Calculations on NO/Ti5Si3(0001) with mixed Si/Ti termination with rev-vdW-DF2 (remark: the program warned about an electronic state) yield a minimum bond length from adsorbed-species nitrogen to surface titanium of 1.86 Å, a minimum bond length from adsorbed-species oxygen to surface titanium of 2.12 Å and a N–O bond distance in the adsorbate of 1.37 Å.

With DFT-r2SCAN, we obtain for interstitial H in a stack of amorphous HfO2 and amorphous SiO2 between TiN(001) electrodes with 1.7 more O per nm² (8.5 Å from the electrode's outer plane at interface 1 (with the amorphous HfO2) and 3.7 Å from the boundary between the oxides, in the amorphous HfO2, 8.6×10¹³ per cm²) (remark: one site in one model) a defect-induced gain in Bader electrons of the electrode of -0.41, a QTAIM atomic charge of H of -0.57 e and a distance from the H atom to its nearest bonded neighbour, Hf of 1.920 Å.